Calculated properties

Hg₂MgSe₂S (P1, triclinic)
functional: HSE06
calculated band gap: 1.0 eV

SnAg₄Sb (110) (P4/mmm, tetragonal), 10.5 Å thick film
functional: HSE06
calculated band gap: 0.0 eV

Mo4Cr5 (I4/mmm)
functional: LDA
calculated band gap: 0.0 eV

Ta2Pt2SiGe (Pm)
functional: HSE06
calculated band gap: 0.0 eV

SnSr₂O₂S₂ (010) (C2/m, monoclinic), 9.5 Å thick film
functional: PBEsol
calculated band gap: 1.6 eV

NiCoSc₁₀ (P-1, triclinic)
functional: OFR2
calculated band gap: 0.0 eV

ZnNiRhTa (100) (I-4m2, tetragonal), 5.8 Å thick film
functional: PBEsol
calculated band gap: 0.0 eV

Pd₂Pt₃, (110)-cut slab, roughly 8 Å in thickness, corresponding to a {100} face of the cubic parent
functional: LDA
calculated band gap: 0.0 eV

SnSrS₃ (11-20) (R-3, rhombohedral), 13.6 Å thick film
functional: HSEsol
calculated band gap: 2.1 eV

V₂Ga₂O₇ (010) (C2/m, monoclinic), 4.3 Å thick film
functional: HISS
calculated band gap: 2.7 eV

CoCs₃H₆ (110) (Fm-3m, cubic), 9.3 Å thick film
functional: HSE06
calculated band gap: 2.6 eV

CuScY, (110)-cut slab, around 12 Å in thickness, indices relative to the ordered structure's axes, outermost Cu exchanged for Pd
functional: PBEsol
calculated band gap: 0.0 eV